Calculated properties

- HfZrSnSe₆, sheet: DFT-PBEsol EA 5.66 eV
- LaAgF₄(101) surface [P4/mmm], 9.9-Å-thick slab: SG4 EA 3.20 eV
- Rb₂PdO₂(010) surface [Immm], 6.1-Å-thick slab: DFT (LDA) EA 1.02 eV
- In₂GaAlTe₄(100) surface [C2], 7.0-Å-thick slab: DFT-r2SCAN EA 3.87 eV
- MgZnS2 [Pnma], (010) surface, 9.1 Å film: DFT-PBEsol EA 3.47 eV
- TlInF₃(010) surface [C2/m], 8.7-Å-thick slab: DFT (LDA) EA 3.72 eV
- dipotassium hexabromoosmate(001) surface [C2/m], 11.9-Å-thick slab: DFT-HSE06 EA 4.64 eV
- Ti2HgBr4 [C2/m], (010) surface, 5.2 Å film: HISS EA 2.96 eV